First-principles data

At the PBE level, the (11-20) face of Al2EuSi2 (space group P-3m1, no. 164) (6.3 Å thick layer) (remark: doubtful) shows a D(E) averaged from about 0.2 eV below to about 0.2 eV above EF of 0.836 states/eV per atom and a DOS spin polarization near EF of 69.52 %.
According to PBE, the (010) face of CuLi2O2 (space group Immm, no. 71) (7.4 Å thick layer) has a D(E) averaged from about 0.2 eV below to about 0.2 eV above EF of 0.660 states/eV per atom.
According to vdW-DF-C09, a film, in (10-10) orientation, of ZrN (approx. thickness 8 Å, Mo instead of the outermost Zr) has a D(E) averaged from about 0.2 eV below to about 0.2 eV above EF of 0.607 states/eV per atom, a DOS spin polarization near EF of 2.60 % and a largest single-site spin moment (m_max) of 0.399 μ_B.
At the r²SCAN level, the (001) face of AuO2 (space group I41/amd, no. 141) (11.8 Å thick layer) shows a D(E) averaged from about 0.2 eV below to about 0.2 eV above EF of 0.703 states/eV per atom.
According to PBEsol, the (110) face of CdLi3 (space group Fm-3m, no. 225) (9.3 Å thick layer) has a D(E) averaged from about 0.2 eV below to about 0.2 eV above EF of 0.563 states/eV per atom.
According to r²SCAN, the (110) face of IrLaP (space group I41md, no. 109) (4.4 Å thick layer) has a D(E) averaged from about 0.2 eV below to about 0.2 eV above EF of 0.564 states/eV per atom.
According to PBE, the (010) face of ZnPd2 (space group Pnma, no. 62) (4.2 Å thick layer) has a D(E) averaged from about 0.2 eV below to about 0.2 eV above EF of 0.486 states/eV per atom.
According to PBE, the (10-10) surface of NiAs-type CrSb (space group P63/mmc) (13.9 Å film) has a D(E) averaged from about 0.2 eV below to about 0.2 eV above EF of 0.514 states/eV per atom, a DOS spin polarization near EF of 43.66 % and a largest single-site spin moment (m_max) of 3.062 μ_B.